Relaxed structures from a DFT study of interstitial Fe near the interface of Si4O5N2 on Si(001)

They can include metastable forms and reference structures, such as a clean host or a free molecule. Learned potentials proposed many of the starting structures, and made any amorphous part.

A periodic cell (FeH6N22O54Si154, charge +1, net moment 3 μB), relaxed in r2SCAN:
237
Lattice="11.5491 0 0 0 11.5491 0 -0.5436 -0.5228 28.8671" pbc="T T T"
O 10.933 7.256 0.169
O 0.4 11.319 0.298
O 3.303 11.312 0.326
Si 2.164 3.345 0.549
Si 10.305 11.404 0.489
Si 9.324 3.82 0.572
O 5.141 6.058 0.583
Si 4.95 11.249 0.61
Fe 3.157 5.364 0.74
Si 4.588 7.613 0.663
Si 5.261 3.263 0.801
Si 9.48 7.444 0.992
Si 2.249 7.662 0.986
Si 1.844 11.315 1.123
Si 9.552 1.773 1.808
O 5.577 8.083 1.855
Si 9.557 9.575 1.953
Si 5.488 1.453 2.134
Si 5.496 5.226 2.054
Si 1.815 1.777 2.244
Si 9.312 5.518 2.215
Si 1.583 5.656 2.214
Si 5.552 9.687 2.299
Si 1.829 9.432 2.43
Si 7.582 1.725 3.268
Si 11.328 1.868 3.414
Si 7.631 9.667 3.397
Si 3.613 5.611 3.496
Si 7.373 5.624 3.464
Si 11.326 9.469 3.526
Si 3.694 1.752 3.618
Si 11.232 5.595 3.55
Si 3.711 9.595 3.758
Si 7.481 3.647 4.749
Si 7.482 7.641 4.731
Si 7.58 -0.054 4.83
Si 11.354 -0.086 4.795
Si 3.679 3.716 4.899
Si 11.353 3.689 4.894
Si 3.704 7.545 4.891
Si 11.313 7.551 4.876
Si 3.638 -0.067 5.057
Si 5.652 -0.103 6.23
Si 9.469 -0.089 6.209
Si 1.738 3.701 6.244
Si 5.62 3.69 6.217
Si 9.389 3.704 6.192
Si 1.729 7.548 6.198
Si 5.632 7.576 6.212
Si 9.372 7.561 6.186
Si 1.663 -0.097 6.258
Si 1.702 9.492 7.543
Si 9.423 9.507 7.542
Si 1.716 1.796 7.62
Si 5.612 1.786 7.601
Si 9.438 1.801 7.596
Si 1.736 5.643 7.589
Si 5.638 5.638 7.564
Si 9.404 5.64 7.562
Si 5.605 9.506 7.569
Si 3.669 1.766 8.932
Si 3.689 5.644 8.926
Si 11.345 5.643 8.938
Si 3.637 9.511 8.884
Si 7.519 9.513 8.934
Si 11.35 9.5 8.914
Si 7.518 1.774 8.96
Si 11.357 1.794 8.97
Si 7.519 5.639 8.966
Si 3.649 -0.154 10.295
Si -0.181 -0.147 10.322
Si 7.507 -0.141 10.341
Si -0.181 3.709 10.307
Si 3.677 3.689 10.271
Si 7.511 3.694 10.294
Si -0.181 7.599 10.281
Si 3.652 7.608 10.262
Si 7.52 7.596 10.291
Si 1.765 3.669 11.647
Si 5.587 3.696 11.643
Si 9.43 3.655 11.629
Si 9.455 7.617 11.634
Si 5.573 7.671 11.619
Si 1.756 -0.16 11.698
Si 5.551 -0.148 11.679
Si 9.448 -0.142 11.691
Si 1.741 7.569 11.662
Si 9.474 5.625 12.85
Si 5.528 5.707 12.858
Si 5.553 1.769 13.031
Si 1.75 5.597 12.971
Si 1.741 1.765 13.069
Si 9.438 1.771 13.065
Si 1.799 9.47 13.085
Si 5.607 9.531 13.121
Si 9.442 9.503 13.079
Si 7.509 5.785 14.05
Si -0.219 5.444 14.255
Si 3.687 5.682 14.32
Si -0.188 1.713 14.449
Si 7.475 1.731 14.388
Si -0.157 9.424 14.4
Si 3.667 1.819 14.45
Si 3.706 9.463 14.536
Si 7.551 9.629 14.519
Si 7.323 3.866 15.291
Si -0.13 7.37 15.531
Si 7.523 7.556 15.601
Si -0.187 -0.238 15.81
Si 3.731 -0.099 15.825
Si -0.267 3.618 15.84
Si 3.606 3.815 15.756
Si 3.728 7.48 15.886
Si 7.62 -0.013 16.058
Si 9.065 3.861 16.749
Si 5.619 4.448 16.808
Si 9.483 7.088 16.779
Si 1.676 6.887 16.937
Si 1.742 0.169 17.033
H 1.722 1.668 17.049
Si 5.774 6.801 16.958
Si 1.697 4.378 17.07
Si 5.582 -0.048 17.312
N 9.287 5.43 17.411
Si 9.678 -0.048 17.474
O 8.305 2.758 17.778
O 1.358 7.851 18.238
O 5.37 10.104 18.214
N 5.654 1.34 18.425
O 6.042 3.951 18.352
N 9.776 7.631 18.419
O 10.248 1.112 18.52
O 6.279 6.965 18.517
O 9.465 10.231 18.465
Si 6.904 2.595 18.606
O 1.979 3.708 18.551
Si 9.708 6.002 18.946
Si 1.845 -0.062 19.368
Si 9.384 8.931 19.425
O 11.141 5.436 19.453
N 3.563 -0.112 19.613
O 3.414 8.66 19.563
Si 4.43 9.93 19.555
Si 1.806 8.371 19.696
Si 4.544 1.312 19.784
Si 7.14 7.046 19.891
Si 10.87 1.319 20.023
N 1.048 1.481 19.952
Si 1.926 3.031 20.027
N 7.799 8.649 20.02
O 7.407 2.307 20.108
N 8.492 5.909 20.124
N 1.188 9.986 20.075
N 3.489 2.518 20.564
O 1.362 7.093 20.684
O 7.561 -0.318 20.809
Si 0.455 5.691 20.81
O 10.366 9.024 20.77
O 5.411 9.691 20.82
O 10.601 -0.004 20.907
O 10.141 2.505 20.865
H 6.155 6.812 20.947
O 1.334 4.286 20.976
Si 7.016 9.73 21.072
Si 7.05 1.17 21.231
Si -0.112 10.194 21.186
N 5.37 1.143 21.338
Si 9.026 5.627 21.726
N 10.761 5.852 22.026
H 2.892 0.521 22.082
Si 3.882 1.601 22.058
Si 9.259 2.654 22.24
O 8.638 4.142 22.236
O 8 1.64 22.451
O 8.12 6.673 22.57
O 7.324 9.256 22.609
O 0.508 10.377 22.689
Si 7.246 7.799 23.313
O 5.658 7.407 23.365
O 10.208 2.395 23.515
O 3.962 2.028 23.635
H 1.308 4.745 23.717
Si 10.979 6.144 23.708
O 10.813 7.728 24.065
Si 1.007 10.879 24.171
H 7.099 4.376 24.315
N 0.88 5.444 24.31
O 3.237 8.072 24.334
O 2.53 -0.104 24.354
O 9.681 5.512 24.469
O 0.088 0.556 24.684
Si 4.721 7.5 24.677
Si 3.603 1 24.878
Si 10.479 1.652 24.916
N 7.852 7.729 24.921
N 0.888 9.464 25.13
N 7.137 4.939 25.154
Si 8.413 6.07 25.308
Si 10.92 8.727 25.342
O 4.936 0.24 25.395
O 4.619 6.017 25.373
O 9.803 9.885 25.447
Si 2.208 8.484 25.539
O 9.2 0.893 25.561
N 5.392 8.61 25.812
O 10.894 2.819 25.947
Si 1.372 5.532 25.958
Si 7.076 8.812 26.026
N 7.287 10.53 26.02
O 3.059 1.913 26.106
Si 5.765 5.14 26.145
O 1.841 7.055 26.228
Si 8.912 10.999 26.229
O 2.514 4.455 26.392
Si 5.95 -0.098 26.631
O 2.967 9.369 26.65
O 10.906 7.87 26.714
N 5.136 3.657 26.766
Si 3.454 3.252 26.938
N 8.894 6.122 26.942
N 0.054 5.217 27.036
Si 4.467 9.11 27.15
O 6.513 1.282 27.273
Si -0.381 3.572 27.334
O 6.313 6.007 27.42
Si 10.485 6.472 27.428
O 7.469 8.361 27.546
O 9.235 11.024 27.826
Si 6.136 2.742 27.888
Si 7.65 6.777 27.934
N 5.103 10.545 27.87
O 0.742 2.649 28.058
O 4.405 7.9 28.211
O 7.509 3.422 28.407
O 10.001 3.603 28.43
H 1.188 7.502 28.522
N 3.232 2.961 28.681

A periodic cell (FeH6N22O54Si154, charge +1, net moment 5 μB), relaxed in r2SCAN:
237
Lattice="11.5491 0 0 0 11.5491 0 -0.5436 -0.5228 28.8671" pbc="T T T"
O 10.932 7.258 0.17
O 0.409 11.315 0.284
O 3.304 11.311 0.321
Si 10.314 11.407 0.488
Si 2.161 3.348 0.558
Si 9.319 3.819 0.571
O 5.173 6.061 0.586
Si 4.952 11.252 0.611
Si 4.601 7.608 0.666
Si 5.26 3.259 0.804
Fe 3.2 5.341 0.784
Si 9.48 7.445 0.995
Si 2.26 7.645 0.997
Si 1.847 11.311 1.117
Si 9.552 1.769 1.808
O 5.594 8.093 1.847
Si 9.556 9.579 1.956
Si 5.491 1.45 2.135
Si 5.513 5.221 2.055
Si 1.813 1.774 2.246
Si 9.313 5.517 2.216
Si 1.576 5.638 2.205
Si 5.558 9.693 2.3
Si 1.83 9.425 2.429
Si 7.585 1.728 3.261
Si 11.327 1.864 3.411
Si 7.635 9.671 3.4
Si 3.614 5.606 3.49
Si 7.379 5.623 3.473
Si 11.232 5.595 3.55
Si 11.327 9.469 3.526
Si 3.696 1.751 3.613
Si 3.712 9.593 3.756
Si 7.485 7.644 4.738
Si 7.586 -0.049 4.834
Si 7.475 3.646 4.756
Si 11.357 11.46 4.804
Si 3.677 3.715 4.9
Si 11.35 3.688 4.896
Si 3.7 7.542 4.893
Si 11.314 7.551 4.883
Si 3.644 -0.068 5.059
Si 5.657 -0.102 6.233
Si 9.47 -0.091 6.215
Si 1.736 3.703 6.243
Si 5.616 3.694 6.221
Si 9.386 3.703 6.192
Si 1.73 7.55 6.203
Si 5.63 7.577 6.212
Si 9.373 7.562 6.191
Si 1.668 -0.1 6.263
Si 9.423 9.506 7.544
Si 1.719 1.798 7.621
Si 5.609 1.79 7.603
Si 9.439 1.803 7.596
Si 1.732 5.642 7.589
Si 5.628 5.64 7.564
Si 9.408 5.638 7.559
Si 1.706 9.489 7.551
Si 5.604 9.507 7.569
Si 3.669 1.765 8.935
Si 3.684 5.648 8.929
Si 11.344 5.644 8.937
Si 3.641 9.51 8.892
Si 7.518 9.513 8.934
Si 11.348 9.502 8.916
Si 7.518 1.773 8.957
Si 11.357 1.792 8.968
Si 7.517 5.641 8.958
Si 3.649 -0.153 10.302
Si -0.181 -0.146 10.322
Si 7.505 -0.14 10.339
Si -0.177 3.709 10.304
Si 3.674 3.693 10.272
Si 7.51 3.697 10.286
Si -0.181 7.599 10.279
Si 3.65 7.605 10.27
Si 7.519 7.594 10.287
Si 1.763 3.667 11.648
Si 5.588 3.695 11.639
Si 9.43 3.652 11.621
Si 9.453 7.62 11.629
Si 5.576 7.669 11.62
Si 1.751 -0.159 11.698
Si 5.553 -0.148 11.68
Si 9.446 -0.142 11.686
Si 1.738 7.573 11.661
Si 9.476 5.626 12.838
Si 5.525 5.704 12.854
Si 5.552 1.773 13.027
Si 1.75 5.601 12.965
Si 1.742 1.764 13.068
Si 9.438 1.769 13.058
Si 1.798 9.471 13.083
Si 5.606 9.532 13.118
Si 9.44 9.504 13.073
Si 7.512 5.781 14.05
Si -0.221 5.446 14.254
Si 3.684 5.684 14.322
Si -0.191 1.713 14.448
Si 7.477 1.73 14.389
Si -0.162 9.425 14.4
Si 3.666 1.818 14.452
Si 3.704 9.465 14.536
Si 7.551 9.629 14.519
Si 7.316 3.864 15.288
Si -0.128 7.371 15.528
Si 7.52 7.555 15.594
Si -0.187 -0.237 15.809
Si 3.73 -0.099 15.825
Si -0.264 3.62 15.832
Si 3.605 3.814 15.752
Si 3.727 7.484 15.884
Si 7.618 -0.015 16.055
Si 9.063 3.86 16.75
Si 5.617 4.45 16.81
Si 9.482 7.086 16.779
Si 1.675 6.889 16.939
Si 1.74 0.171 17.034
Si 5.774 6.802 16.958
H 1.712 1.669 17.05
Si 1.698 4.38 17.071
Si 5.58 -0.048 17.314
N 9.286 5.428 17.409
Si 9.68 -0.046 17.477
O 8.304 2.761 17.779
O 1.355 7.854 18.236
O 5.37 10.105 18.216
N 5.652 1.341 18.425
O 6.042 3.952 18.352
N 9.772 7.631 18.417
O 10.245 1.115 18.523
O 1.978 3.706 18.549
O 6.283 6.967 18.515
O 9.467 10.231 18.463
Si 6.902 2.595 18.608
Si 9.705 6.002 18.947
Si 1.845 -0.062 19.37
Si 9.383 8.932 19.426
O 11.14 5.437 19.451
N 3.562 -0.112 19.613
O 3.414 8.66 19.56
Si 4.43 9.93 19.556
Si 1.805 8.372 19.696
Si 4.542 1.312 19.787
Si 7.139 7.047 19.892
Si 10.869 1.319 20.026
N 1.047 1.481 19.952
Si 1.925 3.031 20.027
N 7.798 8.651 20.019
O 7.407 2.307 20.109
N 8.49 5.908 20.124
N 1.188 9.987 20.075
N 3.488 2.518 20.564
O 1.361 7.093 20.681
O 7.56 -0.317 20.808
Si 0.453 5.691 20.81
O 10.367 9.023 20.767
O 5.41 9.69 20.82
O 10.599 -0.006 20.905
O 10.141 2.505 20.867
H 6.15 6.813 20.945
O 1.331 4.286 20.973
Si 7.015 9.73 21.074
Si 7.049 1.17 21.233
Si -0.112 10.194 21.187
N 5.369 1.144 21.339
Si 9.024 5.628 21.727
N 10.76 5.853 22.024
H 2.891 0.522 22.081
Si 3.881 1.602 22.061
Si 9.258 2.655 22.243
O 8.635 4.142 22.234
O 8 1.641 22.452
O 8.117 6.677 22.564
O 7.325 9.258 22.609
O 0.508 10.378 22.688
Si 7.245 7.801 23.315
O 5.657 7.41 23.364
O 10.207 2.398 23.517
O 3.961 2.029 23.637
H 1.293 4.73 23.723
Si 10.977 6.144 23.709
O 10.813 7.727 24.066
Si 1.007 10.879 24.171
H 7.101 4.372 24.317
N 0.878 5.444 24.309
O 3.237 8.073 24.331
O 2.529 -0.102 24.352
O 9.676 5.512 24.463
O 0.086 0.556 24.681
Si 4.72 7.501 24.677
Si 3.602 1 24.882
Si 10.479 1.653 24.918
N 7.852 7.729 24.92
N 0.887 9.464 25.128
N 7.136 4.939 25.153
Si 8.412 6.069 25.309
Si 10.919 8.728 25.343
O 4.936 0.238 25.394
O 4.619 6.016 25.369
O 9.803 9.886 25.444
Si 2.207 8.484 25.537
O 9.2 0.894 25.561
N 5.391 8.609 25.813
O 10.899 2.818 25.948
Si 1.371 5.531 25.958
Si 7.075 8.812 26.027
N 7.287 10.53 26.019
O 3.059 1.913 26.109
Si 5.763 5.14 26.145
O 1.839 7.055 26.223
Si 8.912 10.999 26.23
O 2.512 4.453 26.386
Si 5.95 -0.098 26.631
O 2.966 9.371 26.646
O 10.907 7.873 26.716
N 5.134 3.659 26.767
Si 3.451 3.254 26.941
N 8.895 6.125 26.941
N 0.051 5.219 27.034
Si 4.465 9.11 27.15
O 6.513 1.283 27.267
Si -0.382 3.575 27.335
O 6.314 6.012 27.414
Si 10.484 6.474 27.429
O 7.47 8.363 27.546
O 9.238 11.024 27.826
Si 6.132 2.74 27.888
Si 7.651 6.779 27.935
N 5.103 10.543 27.869
O 0.743 2.661 28.063
O 4.395 7.898 28.209
O 7.505 3.423 28.404
O 9.993 3.601 28.424
H 1.21 7.472 28.525
N 3.231 2.962 28.683

A periodic cell (FeH6N22O54Si154, net moment 4 μB), relaxed in r2SCAN:
237
Lattice="11.5491 0 0 0 11.5491 0 -0.5436 -0.5228 28.8671" pbc="T T T"
O 10.932 7.257 0.168
O 0.412 11.311 0.272
O 3.305 11.309 0.312
Si 10.318 11.404 0.49
Si 2.164 3.349 0.561
Si 9.32 3.815 0.573
O 5.165 6.061 0.582
Si 4.951 11.252 0.614
Si 4.595 7.609 0.665
Si 5.26 3.26 0.807
Fe 3.19 5.343 0.783
Si 9.48 7.445 0.999
Si 2.261 7.645 0.998
Si 1.847 11.31 1.114
Si 9.554 1.766 1.802
O 5.595 8.094 1.84
Si 9.559 9.579 1.954
Si 5.491 1.45 2.133
Si 5.509 5.222 2.055
Si 1.814 1.771 2.24
Si 9.313 5.513 2.213
Si 1.575 5.638 2.207
Si 5.561 9.693 2.297
Si 1.831 9.429 2.425
Si 7.586 1.728 3.257
Si 11.329 1.863 3.408
Si 7.636 9.669 3.397
Si 3.615 5.61 3.492
Si 7.377 5.623 3.469
Si 11.33 9.467 3.526
Si 3.695 1.753 3.612
Si 11.231 5.596 3.551
Si 3.715 9.595 3.752
Si 7.485 7.642 4.735
Si 7.587 -0.05 4.828
Si 7.474 3.644 4.753
Si 11.357 11.461 4.797
Si 3.677 3.716 4.896
Si 11.35 3.687 4.892
Si 3.701 7.545 4.89
Si 11.312 7.551 4.881
Si 3.644 -0.067 5.053
Si 5.656 -0.102 6.229
Si 9.471 -0.092 6.211
Si 1.736 3.703 6.242
Si 5.616 3.696 6.22
Si 9.387 3.702 6.191
Si 1.729 7.55 6.201
Si 5.631 7.577 6.212
Si 9.372 7.56 6.192
Si 1.668 -0.1 6.258
Si 1.703 9.492 7.545
Si 9.422 9.507 7.542
Si 1.718 1.797 7.616
Si 5.61 1.788 7.599
Si 9.439 1.801 7.594
Si 1.732 5.643 7.587
Si 5.63 5.64 7.563
Si 9.406 5.637 7.56
Si 5.604 9.508 7.566
Si 3.669 1.766 8.931
Si 3.684 5.648 8.93
Si 11.345 5.642 8.938
Si 3.638 9.51 8.887
Si 7.518 9.514 8.934
Si 11.349 9.501 8.916
Si 7.517 1.775 8.957
Si 11.358 1.793 8.968
Si 7.516 5.64 8.961
Si 3.648 -0.154 10.297
Si -0.183 -0.146 10.324
Si 7.505 -0.14 10.341
Si -0.178 3.708 10.307
Si 3.675 3.69 10.272
Si 7.51 3.695 10.291
Si -0.182 7.6 10.282
Si 3.649 7.608 10.269
Si 7.519 7.596 10.29
Si 1.765 3.667 11.648
Si 5.587 3.696 11.642
Si 9.429 3.655 11.626
Si 9.453 7.618 11.633
Si 5.573 7.67 11.619
Si 1.753 -0.159 11.697
Si 5.549 -0.147 11.679
Si 9.445 -0.14 11.691
Si 1.738 7.571 11.662
Si 9.474 5.626 12.848
Si 5.529 5.706 12.858
Si 5.551 1.77 13.029
Si 1.75 5.598 12.971
Si 1.741 1.764 13.071
Si 9.436 1.772 13.065
Si 1.796 9.471 13.084
Si 5.606 9.532 13.12
Si 9.439 9.504 13.078
Si 7.509 5.783 14.052
Si -0.22 5.446 14.255
Si 3.687 5.683 14.321
Si -0.19 1.715 14.449
Si 7.472 1.733 14.389
Si -0.159 9.425 14.4
Si 3.667 1.82 14.452
Si 3.703 9.464 14.536
Si 7.549 9.629 14.521
Si 7.321 3.866 15.294
Si -0.131 7.372 15.532
Si 7.521 7.555 15.601
Si -0.19 -0.236 15.811
Si 3.73 -0.098 15.825
Si -0.268 3.62 15.84
Si 3.606 3.815 15.757
Si 3.726 7.482 15.886
Si 7.618 -0.014 16.057
Si 9.065 3.862 16.749
Si 5.617 4.449 16.81
Si 9.482 7.089 16.777
Si 1.675 6.886 16.935
Si 1.74 0.171 17.03
Si 5.773 6.8 16.957
H 1.719 1.67 17.059
Si 1.696 4.381 17.068
Si 5.581 -0.048 17.31
N 9.285 5.431 17.413
Si 9.676 -0.046 17.473
O 8.307 2.763 17.787
O 1.358 7.849 18.24
O 5.371 10.107 18.221
N 5.653 1.34 18.429
O 6.039 3.952 18.357
N 9.775 7.632 18.421
O 10.245 1.112 18.526
O 6.276 6.968 18.52
O 9.466 10.235 18.47
Si 6.903 2.598 18.607
O 1.976 3.712 18.553
Si 9.706 6.003 18.945
Si 1.844 -0.062 19.364
Si 9.383 8.933 19.425
O 11.139 5.436 19.456
N 3.561 -0.111 19.618
O 3.413 8.661 19.569
Si 4.429 9.931 19.557
Si 1.805 8.371 19.695
Si 4.542 1.312 19.784
Si 7.139 7.047 19.89
Si 10.869 1.319 20.025
N 1.047 1.482 19.954
Si 1.924 3.032 20.026
N 7.798 8.651 20.021
O 7.404 2.309 20.112
N 8.491 5.91 20.125
N 1.186 9.987 20.073
N 3.487 2.519 20.565
O 1.361 7.094 20.687
O 7.56 -0.316 20.812
Si 0.454 5.692 20.811
O 10.364 9.025 20.772
O 5.409 9.692 20.824
O 10.601 -0.002 20.912
O 10.14 2.504 20.869
H 6.156 6.814 20.948
O 1.332 4.287 20.978
Si 7.015 9.73 21.074
Si 7.047 1.172 21.232
Si -0.112 10.194 21.186
N 5.367 1.143 21.341
Si 9.024 5.629 21.726
N 10.759 5.853 22.026
H 2.888 0.522 22.081
Si 3.878 1.602 22.058
Si 9.257 2.655 22.242
O 8.636 4.143 22.236
O 7.997 1.642 22.454
O 8.119 6.676 22.568
O 7.324 9.257 22.61
O 0.511 10.375 22.687
Si 7.245 7.8 23.315
O 5.657 7.408 23.364
O 10.204 2.397 23.518
O 3.959 2.029 23.635
H 1.292 4.732 23.721
Si 10.977 6.145 23.71
O 10.812 7.729 24.064
Si 1.008 10.877 24.17
H 7.103 4.373 24.316
N 0.878 5.445 24.308
O 3.238 8.071 24.33
O 2.53 -0.103 24.352
O 9.677 5.513 24.466
O 0.087 0.555 24.676
Si 4.721 7.5 24.678
Si 3.604 0.999 24.881
Si 10.48 1.653 24.919
N 7.852 7.73 24.92
N 0.888 9.463 25.127
N 7.136 4.94 25.152
Si 8.412 6.071 25.311
Si 10.92 8.727 25.343
O 4.938 0.237 25.39
O 4.62 6.015 25.369
O 9.805 9.887 25.442
Si 2.209 8.483 25.537
O 9.203 0.892 25.562
N 5.391 8.61 25.811
O 10.906 2.817 25.945
Si 1.371 5.529 25.958
Si 7.074 8.812 26.028
N 7.287 10.53 26.016
O 3.06 1.912 26.106
Si 5.765 5.138 26.147
O 1.84 7.054 26.222
Si 8.913 10.998 26.233
O 2.513 4.449 26.379
Si 5.95 -0.099 26.631
O 2.968 9.372 26.642
O 10.907 7.871 26.713
N 5.135 3.658 26.764
Si 3.452 3.253 26.944
N 8.895 6.126 26.941
N 0.051 5.218 27.031
Si 4.466 9.11 27.152
O 6.513 1.284 27.262
Si -0.38 3.572 27.336
O 6.317 6.012 27.412
Si 10.485 6.473 27.431
O 7.47 8.362 27.544
O 9.239 11.019 27.825
Si 6.132 2.74 27.892
Si 7.652 6.779 27.94
N 5.104 10.543 27.867
O 0.748 2.661 28.061
O 4.396 7.892 28.202
O 7.509 3.421 28.398
O 9.991 3.598 28.416
H 1.205 7.471 28.527
N 3.233 2.959 28.679

A periodic cell (FeH6N22O54Si154, charge -1, net moment 5 μB), relaxed in r2SCAN:
237
Lattice="11.5491 0 0 0 11.5491 0 -0.5436 -0.5228 28.8671" pbc="T T T"
O 4.76 5.976 0.205
O 10.876 7.292 0.158
O 0.403 11.34 0.293
O 3.297 11.268 0.309
Si 4.407 7.507 0.441
Si 10.308 11.412 0.503
Si 2.207 3.569 0.643
Si 9.292 3.862 0.578
Si 4.941 11.186 0.588
Si 5.189 3.369 0.774
Si 9.442 7.44 1.016
Si 2.179 7.634 1.003
Si 1.849 11.341 1.125
O 5.519 7.927 1.613
Si 9.577 1.792 1.8
Fe 5.562 5.612 1.9
Si 5.544 1.41 2.044
Si 1.817 5.539 2.015
Si 9.55 9.57 1.966
Si 1.852 1.836 2.212
Si 5.542 9.5 2.188
Si 9.37 5.513 2.26
Si 1.798 9.431 2.407
Si 5.418 3.781 3.071
Si 7.606 1.696 3.25
Si 11.37 1.852 3.412
Si 11.424 5.551 3.417
Si 7.597 9.573 3.364
Si 3.675 5.568 3.506
Si 7.404 5.593 3.482
Si 11.325 9.451 3.537
Si 3.733 1.737 3.589
Si 3.725 9.507 3.695
Si 7.542 3.631 4.787
Si 11.368 7.483 4.824
Si 7.55 7.58 4.761
Si 7.583 11.433 4.79
Si 11.367 11.444 4.792
Si 11.372 3.7 4.864
Si 3.712 7.492 4.907
Si 3.637 3.699 4.976
Si 3.696 11.42 5.004
Si 5.642 3.666 6.234
Si 9.449 3.674 6.225
Si 1.744 7.529 6.203
Si 5.664 7.547 6.203
Si 9.444 7.53 6.182
Si 1.706 11.421 6.221
Si 5.68 11.41 6.22
Si 9.475 11.419 6.192
Si 1.69 3.666 6.297
Si 1.725 9.475 7.536
Si 9.471 9.475 7.536
Si 1.728 1.743 7.625
Si 5.631 1.75 7.598
Si 9.469 1.756 7.593
Si 1.741 5.629 7.603
Si 5.65 5.618 7.567
Si 9.442 5.619 7.569
Si 5.631 9.473 7.561
Si 3.687 1.742 8.928
Si 3.701 5.628 8.931
Si -0.167 9.493 8.925
Si 3.661 9.491 8.879
Si 7.553 9.485 8.92
Si 7.543 1.748 8.951
Si 11.374 1.741 8.98
Si 7.542 5.622 8.959
Si 11.363 5.632 8.961
Si 3.666 -0.176 10.296
Si 7.53 -0.168 10.332
Si -0.163 3.678 10.3
Si 3.689 3.669 10.268
Si 7.527 3.673 10.283
Si -0.161 7.592 10.292
Si 3.663 7.592 10.265
Si 7.538 7.577 10.29
Si -0.163 -0.174 10.35
Si 9.444 3.637 11.621
Si 1.778 3.65 11.644
Si 5.602 3.681 11.635
Si 9.469 7.611 11.636
Si 5.588 7.658 11.615
Si 1.777 -0.174 11.708
Si 5.57 -0.165 11.672
Si 9.458 -0.159 11.701
Si 1.757 7.562 11.667
Si 9.486 5.612 12.841
Si 5.54 5.693 12.851
Si 5.565 1.756 13.025
Si 1.76 5.585 12.966
Si 1.754 1.754 13.074
Si 9.445 1.759 13.067
Si 1.81 9.459 13.095
Si 5.618 9.52 13.12
Si 9.448 9.491 13.091
Si 7.519 5.774 14.045
Si -0.21 5.44 14.253
Si 3.697 5.673 14.317
Si -0.181 1.71 14.45
Si 7.481 1.727 14.392
Si -0.149 9.421 14.409
Si 3.68 1.813 14.451
Si 3.716 9.458 14.54
Si 7.556 9.624 14.528
Si 7.326 3.862 15.294
Si -0.126 7.365 15.533
Si 7.525 7.546 15.595
Si -0.187 -0.236 15.817
Si 3.737 -0.101 15.827
Si -0.264 3.616 15.839
Si 3.612 3.809 15.757
Si 3.731 7.473 15.882
Si 7.621 -0.015 16.063
Si 9.068 3.862 16.751
Si 5.621 4.448 16.808
Si 9.484 7.088 16.775
Si 1.681 6.88 16.933
Si 1.745 0.178 17.03
Si 5.776 6.796 16.951
H 1.73 1.677 17.054
Si 1.699 4.378 17.066
Si 5.582 -0.043 17.315
N 9.285 5.432 17.416
Si 9.677 -0.034 17.477
O 8.304 2.766 17.789
O 1.361 7.844 18.237
O 5.363 10.112 18.223
N 5.651 1.345 18.435
O 6.04 3.956 18.359
N 9.768 7.638 18.419
O 10.238 1.129 18.531
O 6.275 6.976 18.512
O 9.469 10.243 18.471
Si 6.902 2.602 18.611
O 1.971 3.716 18.556
Si 9.696 6.009 18.949
Si 1.838 -0.051 19.363
Si 9.378 8.94 19.424
O 11.127 5.443 19.465
N 3.554 -0.102 19.62
O 3.405 8.669 19.572
Si 4.42 9.94 19.559
Si 1.795 8.376 19.693
Si 4.537 1.321 19.791
Si 7.131 7.06 19.887
Si 10.858 1.331 20.034
N 1.038 1.49 19.959
Si 1.916 3.041 20.031
N 7.79 8.665 20.016
O 7.406 2.318 20.115
N 8.479 5.922 20.124
N 1.175 9.993 20.058
N 3.48 2.528 20.565
O 1.346 7.104 20.689
O 7.55 -0.304 20.809
Si 0.436 5.701 20.824
O 10.36 9.029 20.768
O 5.401 9.704 20.822
O 10.58 -0.002 20.896
O 10.142 2.509 20.9
H 6.139 6.831 20.938
O 1.32 4.296 20.98
Si 7.007 9.743 21.072
Si 7.043 1.184 21.238
Si -0.119 10.205 21.176
N 5.363 1.162 21.345
Si 9.004 5.645 21.731
N 10.738 5.865 22.033
H 2.898 0.526 22.081
Si 3.873 1.619 22.067
O 8.608 4.157 22.225
Si 9.245 2.676 22.267
O 7.994 1.648 22.461
O 8.094 6.699 22.556
O 7.308 9.274 22.606
O 0.52 10.414 22.66
O 5.632 7.416 23.341
Si 7.218 7.817 23.315
O 3.934 2.072 23.629
O 10.166 2.461 23.568
H 1.27 4.778 23.739
Si 10.94 6.17 23.723
O 10.759 7.756 24.055
Si 0.987 10.919 24.156
O 2.497 -0.041 24.347
H 7.054 4.388 24.348
N 0.851 5.496 24.316
O 3.204 8.078 24.29
O 9.63 5.538 24.464
O 0.043 0.581 24.644
Si 4.691 7.52 24.657
Si 3.566 1.065 24.899
N 7.819 7.76 24.917
Si 10.472 1.696 24.956
N 0.845 9.492 25.082
N 7.089 4.972 25.171
Si 8.367 6.098 25.321
Si 10.875 8.769 25.325
O 4.909 0.305 25.393
O 4.586 6.048 25.365
O 9.769 9.937 25.413
Si 2.176 8.525 25.489
O 9.196 0.943 25.611
N 5.361 8.657 25.759
O 10.971 2.821 25.988
Si 1.346 5.585 25.973
Si 7.038 8.851 26.021
N 7.262 10.573 26.012
O 3.004 1.981 26.101
Si 5.71 5.165 26.171
O 1.812 7.119 26.217
Si 8.889 11.031 26.244
O 2.467 4.493 26.383
O 2.94 9.496 26.517
Si 5.926 -0.048 26.63
O 10.856 7.933 26.704
N 5.091 3.673 26.759
N 8.848 6.178 26.943
Si 3.393 3.304 26.999
N -0.004 5.289 27.006
Si 4.408 9.176 27.076
O 6.495 1.32 27.279
Si -0.402 3.65 27.361
O 6.271 6.055 27.42
Si 10.437 6.532 27.424
O 7.416 8.399 27.542
N 5.075 10.569 27.832
O 9.229 11.004 27.832
Si 6.087 2.776 27.904
Si 7.603 6.816 27.953
O 4.242 7.977 28.106
O 0.718 2.856 28.192
O 7.454 3.448 28.438
O 9.898 3.652 28.352
H 1.046 7.38 28.55
N 3.18 2.928 28.692
